Tl₃Te₂S₄ [C2/c, no. 15] by r2SCAN+rVV10 -> energy of the cheapest swap of two unlike atoms 0.55 eV
Ho₂ZnSb₄ (holmium zinc antimonide) [P4̄m2, no. 115] by r2SCAN+rVV10 -> energy of the cheapest swap of two unlike atoms 2.01 eV
Sc₃AlN (scandium aluminum nitride) [Pm3̄m, no. 221] by DFT-r2SCAN -> energy of the cheapest swap of two unlike atoms 4.80 eV
Sc₃CoGe₂ (scandium cobalt germanide) [Pnma, no. 62] by DFT-r2SCAN -> energy of the cheapest swap of two unlike atoms 1.59 eV
ScNbGe (scandium niobium germanide) [P4/nmm, no. 129] by DFT-r2SCAN -> energy of the cheapest swap of two unlike atoms 1.12 eV
MgHf₃N (magnesium hafnium nitride) [Pm3̄m, no. 221] by DFT-r2SCAN -> energy of the cheapest swap of two unlike atoms 0.30 eV
Lu2CdS4 [Fd-3m] by DFT-r2SCAN -> energy of the cheapest swap of two unlike atoms 1.32 eV
tetragonal pentamolybdenum trisilicide by DFT-r2SCAN -> energy of the cheapest swap of two unlike atoms 2.45 eV
Ca₃Fe₄V₆O₂₄ (calcium iron vanadium oxide) [P1̄, no. 2] by DFT-r2SCAN -> energy of the cheapest swap of two unlike atoms 0.05 eV
Ti₄ZnGe₇ (titanium zinc germanide) [I4̄m2, no. 119] by DFT-r2SCAN -> energy of the cheapest swap of two unlike atoms -0.16 eV
Fe₂AlB₂ (iron aluminum boride) [Cmmm, no. 65] by DFT-r2SCAN -> energy of the cheapest swap of two unlike atoms 1.98 eV
intermetallic KSrBi₂ [P4/mmm, no. 123] by r2SCAN+rVV10 -> energy of the cheapest swap of two unlike atoms 0.77 eV
intermetallic SrBi₂ [P2₁/m, no. 11] by r2SCAN+rVV10 -> energy of the cheapest swap of two unlike atoms 1.79 eV
Ni₂VTe₃ (nickel vanadium telluride) [P6₃/mmc, no. 194], elements: metals by r2SCAN+rVV10 -> energy of the cheapest swap of two unlike atoms -0.04 eV
Mn5B6 [Cmmm] by DFT-r2SCAN (remark: another defect is cheaper) -> energy of the cheapest swap of two unlike atoms 5.54 eV
CuCd₂InS₄ (copper cadmium indium sulfide) [Pmn2₁, no. 31] by DFT-r2SCAN -> energy of the cheapest swap of two unlike atoms 0.24 eV